Computed values

We ran r2SCAN molecular dynamics on one impact of a neutral 6.8 eV Xe atom on bare Pt(111) slab (incident at 30° from the normal, on a line that passes 1.24 Å from Pt at the top and 1.32 Å from Pt at the top, slab at 0 K, depths below the host's highest atom, negative above it) (remark: one trajectory, not a mean) and found that its potential energy gained by the system at time 1.3 fs is -0.06 eV, its potential energy gained by the system at time 24 fs is -0.11 eV, its potential energy gained by the system at time 44.4 fs is -0.12 eV, its potential energy gained by the system at time 64.9 fs is 0.23 eV, its potential energy gained by the system at time 87.6 fs is 3.03 eV and its potential energy gained by the system at time 93 fs is 3.24 eV. When an In atom (bonded to 5 O; to 6 O without the defect; 2.43 Å from the defect) at an O vacancy holding one H (charge +1; as H on metal; the missing O was bonded to 3 In and 1 Zn; nearest metals Zn at 1.9 Å, In at 2.0 Å, In at 2.4 Å, In at 2.4 Å and Ga at 3.5 Å) in InGaZnO<sub>4</sub> in the amorphous state is calculated with r2SCAN meta-GGA (remark: such values missed their lab check, which had only other elements; a learned potential made the glass), the QCC C_Q for In-115 is -197 MHz and the quadrupole asymmetry parameter η is 0.78. We ran harmonic transition-state theory on rev-vdW-DF2 on the reaction of adsorbed TaHCl<sub>4</sub> with adsorbed H to form adsorbed TaCl<sub>4</sub> and adsorbed H<sub>2</sub> on the Al-terminated (110) facet of Al<sub>3</sub>Ta (remark: this method missed its lab check on barriers; a lower minimum lies just before the saddle) and found that its log₁₀(k<sub>1</sub>/s⁻¹), forward step, per site with θ = 1 for each adsorbed reactant, T = 200 °C is 3.0, its log₁₀(k<sub>1</sub>/s⁻¹), forward step, per site with θ = 1 for each adsorbed reactant, T = 300 °C is 4.9 and its log₁₀(k<sub>1</sub>/s⁻¹), forward step, per site with θ = 1 for each adsorbed reactant, T = 400 °C is 6.3. We ran HSE06 at r2SCAN's lattice on C<sub>i</sub> in beta-Ga<sub>2</sub>O<sub>3</sub> (C2/m) (charge 0, at a 3-fold site of O, C1 symmetry) and found that its length of the defect's C-O bond is 1.247 angstrom. When V<sub>3</sub>B<sub>2</sub> (P4/mbm) is calculated with rev-vdW-DF2, the ω<sub>max</sub> (no LO–TO splitting) is 762 cm^-1, the E<sub>ZPE</sub> is 0.077 eV/atom and the S<sub>vib</sub> at 298 K per mole of formula units is 69.6 J/(mol K). When the B<sub>Si</sub>–C<sub>O</sub> pair in α-quartz SiO<sub>2</sub> (charge 0, C1 symmetry) is calculated with HSE06 at r2SCAN's lattice, the average distance between the defect B atom and 2 neighboring O atoms is 1.353 angstrom and the length of the defect's C-O bond is 1.386 angstrom. When a Si atom (bonded to 1 H at 1.59 Å and 3 Si at 2.31 to 2.33 Å; bonded to the added H; 7.4 Å into the Si from the interface) at interstitial H (charge +1; 8.3 Å into the Si from the interface) in a stack of SiO2 on Si(001) (model 3) is calculated with HSE06 hybrid DFT (remark: one small model of the interface), the silicon partial atomic charge (IAO scheme, ground state) is 0.23 e. When a substrate-free ZrO<sub>2</sub> film with a thickness of 6 cation layers, cut parallel to the (001) plane of the polar Pca21 crystal (polar axis c, at -1.5% biaxial strain, bare, faces named by its polarization as cut) is calculated with one-shot HSE06 on r2SCAN+rVV10 orbitals and geometries (remark: not checked against measurements; the film left that phase as it relaxed, and what it became depends on the search; the k-mesh can miss a band edge), the ionization potential E<sub>vac</sub> − E<sub>VBM</sub> at the positively polarized surface is 8.36 eV, the ionisation energy at the polarisation's negative face is 8.36 eV, the electron affinity (positive polarization face) is 3.23 eV, the P− surface electron affinity is 3.23 eV and the calculated bandgap (counting any surface states) is 5.13 eV. When the reaction N-H* + MoCl5 → N-MoCl4* + HCl at a full inhibitor layer of acetylacetone (enol) (bound by Hacac + NH2* → C5H7O2* + NH3; 3.4 per nm²) on a-Si<sub>3</sub>N<sub>4</sub> with 4.3 NH<sub>2</sub>/nm² and 4.3 NH/nm² (1.16 nm² cell) is calculated with r2SCAN+rVV10 (remark: not checked against measurements; from a constrained structure, not a true saddle; its edge-sharing tetrahedra may be unusually reactive; one patch of a glass that a learned potential made; the slab has a lower form), the E<sub>TS</sub> − E(separated reactants) is 4.79 eV, the energy barrier with respect to the adsorbed state is 6.28 eV and the transition-state energy difference between the inhibited and uninhibited surfaces (inhibited − uninhibited, each at its best site) is 5.78 eV. When SiH<sub>2</sub>I on the silicon-terminated PtSi(011) surface, Miller index referred to axes b < a < c is calculated with optB88-vdW//rev-vdW-DF2 (remark: the same calculation in rev-vdW-DF2 missed its lab check), the ΔE<sub>form</sub> with SiH<sub>4</sub>, HI and H<sub>2</sub> gases as the energy reference is -1.82 eV. When ZrO<sub>2</sub> in the polar orthorhombic Pca2_1 structure with Gd replacing 12.5% and Si replacing 6.25% of the cations, charge-balanced by vacancies on 3.12% of the O sites (stress-free, one quasi-random Zr26Gd4Si2O62 cell, uniform polarization reversal through the tetragonal structure) is calculated with r2SCAN+rVV10 (remark: not checked against measurements; the polar phase is strongly distorted; the tetragonal structure is distorted; the reversed state isn't stable), the barrier to reach the tetragonal phase is 0.8 meV per formula unit. We ran RPBE on Au (Fm-3m) (in tension along [110], other stresses relaxed) (remark: the same calculation in r2SCAN missed its lab check; so low a stress is rough, and there may be a later peak) and found that its ideal tensile strength (ITS, first local maximum in true stress) is 0.91 GPa. When an M-phase (P21/c) Hf<sub>0.5</sub>Zr<sub>0.5</sub>O<sub>2</sub> (010) film with 6 layers of metal ions and vacuum on both sides (Hf and Zr in alternate planes, in-plane lattice relaxed, with areas as cut, bare) is calculated with r2SCAN+rVV10 (remark: not checked against measurements), the average net cation charge from Bader analysis in cation layer 1, counted from the termination with the higher vacuum level is 2.61 e, the average net cation charge from Bader analysis in cation layer 2, counted from the termination with the higher vacuum level is 2.65 e, the average net cation charge from Bader analysis in cation layer 3, counted from the termination with the higher vacuum level is 2.66 e, the average net cation charge from Bader analysis in cation layer 4, counted from the termination with the higher vacuum level is 2.66 e, the average net cation charge from Bader analysis in cation layer 5, counted from the termination with the higher vacuum level is 2.65 e and the average net cation charge from Bader analysis in cation layer 6, counted from the termination with the higher vacuum level is 2.61 e. When Ni on Si's site in TiSi (Pnma) is calculated with PBEsol + defect scattering theory (remark: not checked against measurements; only the initial slope, as a whole at.% may add far less), the orientationally averaged specific residual resistivity (dilute limit) is 101 μΩ cm per at.%. We ran r2SCAN+rVV10 on zinc blende AlN with Gd on 41.7% of the cation sites (stress-free, one quasi-random Al28Gd20N48 cell) and found that its average QTAIM atomic charge of Al is 2.47 e, its average QTAIM atomic charge of Gd is 1.84 e and its average QTAIM atomic charge of N is -2.21 e. We ran r2SCAN meta-GGA on C diffusion along the Σ5 (001) twist grain boundary in fcc Rh (remark: this method missed its lab check) and found that its interstitial C migration energy along [310] is 1.19 eV.